{"formula": "SiO2(101) (α-cristobalite, 4.9 single silanols/nm²)", "case": "band of the Hf-Cl stretch of Cl bonded to Hf (the higher in wavenumber of 2 such; one mode per cell) at the reacting site after the step O-HfCl3* + N2H4 → O-HfCl2(NHNH2)* + HCl (earlier: HfCl4 binds at O-H and loses Cl as HCl), computational cell 1.6 nm² in area", "xc": "PBEsol", "remark": "such values missed their lab check in r2SCAN+rVV10; the product may have lower forms; less sure, as it couples to atoms that were held", "band position (harmonic approximation) [cm⁻¹]": 363}
{"formula": "β-Si3N4(0001) (NH2: 6.0 nm⁻², NH: 6.0 nm⁻²)", "case": "band of the rock of NH2 bonded to Si (the higher in wavenumber of 2 such; one mode per cell) at the reacting site after the step N-H* + SiMe3(NMe2) → N-SiMe2(NMe2)* + CH4, computational cell 1.5 nm² in area", "xc": "r2SCAN+rVV10", "remark": "such values missed their lab check in r2SCAN+rVV10; the product may have lower forms", "band position (harmonic approximation) [cm⁻¹]": 906, "ω_harm (D in place of H) [cm⁻¹]": 724}
{"formula": "(001) face of silicon (2×1 structure, rest of the surface covered with H)", "case": "band of the antisymmetric deformation of SiH3 bonded to Si (mixed with the antisymmetric deformation of SiH3 bonded to Ge; 2 modes per cell) at the reacting site after the step Si2H6(g) → SiH3* + SiH3* (at the two atoms of one dimer (bare Si and bare Ge)), computational cell 2.4 nm² in area", "xc": "r2SCAN+rVV10", "remark": "the product may have lower forms", "harmonic band position averaged over modes with intensities as weights [cm⁻¹]": 934, "ω_harm (D in place of H) [cm⁻¹]": 669}
{"formula": "m-HfO2(-111) surface without adsorbates", "case": "band of the umbrella of CH3 bonded to Si (3 modes per cell) at the reacting site after the step SiMe3(NMe2) → SiMe3* + NMe2*, computational cell 1.3 nm² in area", "xc": "r2SCAN+rVV10", "remark": "such values missed their lab check in r2SCAN+rVV10; the product may have lower forms", "harmonic band position averaged over modes with intensities as weights [cm⁻¹]": 1259, "ω_harm (D in place of H) [cm⁻¹]": 1004}
{"formula": "4H-SiC", "sg": "P63mc", "case": "interstitial C next to interstitial O, 4H polytype, charge +1, Cs symmetry, local vibrational mode: the 3rd highest of 4", "xc": "HSE06 at r2SCAN's lattice", "harmonic wavenumber ν̃ [cm⁻¹]": 1078}
{"formula": "bixbyite indium(III) oxide", "case": "(C_O + C_O) complex, charge +4, C1 symmetry, local vibrational mode: the 3rd highest of 6 found about its light atoms", "xc": "HSE06 at r2SCAN's lattice", "remark": "its lab check passed, but had no case like this; further local modes may be missing", "harmonic wavenumber ν̃ [cm⁻¹]": 1020}
{"formula": "(001) face of germanium (2×1 structure, rest of the surface covered with H)", "case": "band of the Ge-Si stretch of SiH3 bonded to Ge (2 modes per cell) at the reacting site after the step Si2H6(g) → SiH3* + SiH3* (at the two atoms of one dimer (bare Ge and bare Ge)), computational cell 2.6 nm² in area", "xc": "r2SCAN+rVV10", "remark": "the product may have lower forms", "harmonic band position averaged over modes with intensities as weights [cm⁻¹]": 346, "ω_harm (D in place of H) [cm⁻¹]": 334}
{"formula": "hydroxylated alpha-Al2O3 (0001) carrying 15.3 × 10¹⁴ bridging OH/cm²", "case": "band of the Mo-F stretch of F bonded to Mo (mixed with the bend of OH bonded to two Al; the higher in wavenumber of 2 such; one mode per cell) at the reacting site before the step O-H* + O-MoF5* → (O)2MoF4* + HF (earlier: MoF6 binds at O-H and loses F as HF), computational cell 1.4 nm² in area", "xc": "PBEsol", "remark": "such values missed their lab check in r2SCAN+rVV10", "band position (harmonic approximation) [cm⁻¹]": 663}